Within r²SCAN, NiPdGe (P4/nmm, #129) is found to have a ρph(300 K) along the best-conducting direction (r2SCAN, SOC-corrected where applicable) of 11.38 micro-ohm cm.
ErCu2Ga2 (I4/mmm, #139) (spin-orbit: if heavy) was studied in r²SCAN, where its ρph(300 K) along the best-conducting direction (r2SCAN, SOC-corrected where applicable) equals 13.21 micro-ohm cm, its resistivity anisotropy ρ_max/ρ_min (r2SCAN, with any spin-orbit correction) equals 1.44, its electrical resistivity due to phonon scattering at 77 K in the Ziman approximation, using r2SCAN with any correction for spin-orbit interaction equals 3.40 micro-ohm cm, its temperature coefficient of the phonon-limited resistivity at 300 K equals 0.347 % per K, its electron Drude lifetime τD at T = 300 K from r2SCAN, with spin–orbit correction if any equals 7.1 fs and its Drude plasma energy at the r2SCAN level, with any correction for the spin-orbit interaction equals 6.45 eV.
Within r²SCAN, RuB2 (Pmmn) is found to have a ρph(300 K) along the best-conducting direction (r2SCAN, SOC-corrected where applicable) of 23.01 micro-ohm cm.
ScZrAs2 (I41/amd) was studied in r²SCAN, where its ρph(300 K) along the best-conducting direction (r2SCAN, SOC-corrected where applicable) equals 23.41 micro-ohm cm.
Within r²SCAN, Sc2PS (R-3m) is found to have a ρph(300 K) along the best-conducting direction (r2SCAN, SOC-corrected where applicable) of 14.05 micro-ohm cm.
Within r²SCAN, GaTi3N2 (P63/mmc, #194) is found to have a ρph(300 K) along the best-conducting direction (r2SCAN, SOC-corrected where applicable) of 74.21 micro-ohm cm.
Within r²SCAN, Sc4GaO (Cmcm, #63) is found to have a ρph(300 K) along the best-conducting direction (r2SCAN, SOC-corrected where applicable) of 78.21 micro-ohm cm.
Within r²SCAN, Ba4O3 (R-3m) is found to have a ρph(300 K) along the best-conducting direction (r2SCAN, SOC-corrected where applicable) of 63.87 micro-ohm cm.
La8Ge5S (I-4, #82) was studied in r²SCAN, where its ρph(300 K) along the best-conducting direction (r2SCAN, SOC-corrected where applicable) equals 318.57 micro-ohm cm.
Within r²SCAN, Li8Mg (R-3, #148) (spin-orbit: if heavy) is found to have a ρph(300 K) along the best-conducting direction (r2SCAN, SOC-corrected where applicable) of 16.27 micro-ohm cm, a resistivity anisotropy ρ_max/ρ_min (r2SCAN, with any spin-orbit correction) of 1.02, an electrical resistivity due to phonon scattering at 77 K in the Ziman approximation, using r2SCAN with any correction for spin-orbit interaction of 2.73 micro-ohm cm, a temperature coefficient of the phonon-limited resistivity at 300 K (r2SCAN, with any spin-orbit correction) of 0.364 % per K, a Drude scattering time τ at 300 K of 8.18 fs and a ħω_p (r²SCAN) of 6.03 eV.
Sc3SiSe2 (P-3m1, #164) (spin-orbit: if heavy) was studied in r²SCAN, where its ρph(300 K) along the best-conducting direction (r2SCAN, SOC-corrected where applicable) equals 26.31 micro-ohm cm, its resistivity anisotropy ρ_max/ρ_min (r2SCAN, with any spin-orbit correction) equals 1.10, its Ziman resistivity ρe-ph at T = 77 K equals 3.86 micro-ohm cm, its temperature coefficient of the phonon-limited resistivity at 300 K (r2SCAN, with any spin-orbit correction) equals 0.371 % per K, its electron Drude lifetime τD at T = 300 K from r2SCAN, with spin–orbit correction if any equals 11.6 fs and its Drude plasma energy at the r2SCAN level, with any correction for the spin-orbit interaction equals 3.88 eV.
Within r²SCAN, Ti8ON4 (P-4m2) is found to have a ρph(300 K) along the best-conducting direction (r2SCAN, SOC-corrected where applicable) of 77.50 micro-ohm cm.
Ag3O (P-31m, #162) was studied in r²SCAN, where its ρph(300 K) along the best-conducting direction (r2SCAN, SOC-corrected where applicable) equals 42.53 micro-ohm cm.
Within r²SCAN, Sc3AlO (Pm-3m, #221) (spin-orbit: if heavy) is found to have a ρph(300 K) along the best-conducting direction (r2SCAN, SOC-corrected where applicable) of 31.47 micro-ohm cm, a resistivity anisotropy ρ_max/ρ_min (r2SCAN, with any spin-orbit correction) of 1.00, an electrical resistivity due to phonon scattering at 77 K in the Ziman approximation, using r2SCAN with any correction for spin-orbit interaction of 3.09 micro-ohm cm, a temperature coefficient of the phonon-limited resistivity at 300 K of 0.400 % per K, an electron Drude lifetime τD at T = 300 K from r2SCAN, with spin–orbit correction if any of 11.2 fs and a Drude plasma energy at the r2SCAN level, with any correction for the spin-orbit interaction of 3.73 eV.
Within r²SCAN, inverse perovskite La3InO (spin-orbit: if heavy) is found to have a ρph(300 K) along the best-conducting direction (r2SCAN, SOC-corrected where applicable) of 25.65 micro-ohm cm, a resistivity anisotropy ρ_max/ρ_min (r2SCAN, with any spin-orbit correction) of 1.00, an electrical resistivity due to phonon scattering at 77 K in the Ziman approximation, using r2SCAN with any correction for spin-orbit interaction of 4.64 micro-ohm cm, a temperature coefficient of the phonon-limited resistivity at 300 K (r2SCAN, with any spin-orbit correction) of 0.359 % per K, an electron Drude lifetime τD at T = 300 K from r2SCAN, with spin–orbit correction if any of 13.5 fs and a Drude plasma energy at the r2SCAN level, with any correction for the spin-orbit interaction of 3.76 eV.
Li5MgIn2 (R-3m, #166) (spin-orbit: if heavy) was studied in r²SCAN, where its ρph(300 K) along the best-conducting direction (r2SCAN, SOC-corrected where applicable) equals 10.76 micro-ohm cm, its resistivity anisotropy ρ_max/ρ_min (r2SCAN, with any spin-orbit correction) equals 1.16, its electrical resistivity due to phonon scattering at 77 K in the Ziman approximation, using r2SCAN with any correction for spin-orbit interaction equals 1.79 micro-ohm cm, its temperature coefficient of the phonon-limited resistivity at 300 K (r2SCAN, with any spin-orbit correction) equals 0.375 % per K, its electron Drude lifetime τD at T = 300 K from r2SCAN, with spin–orbit correction if any equals 10.3 fs and its Drude plasma energy at the r2SCAN level, with any correction for the spin-orbit interaction equals 6.49 eV.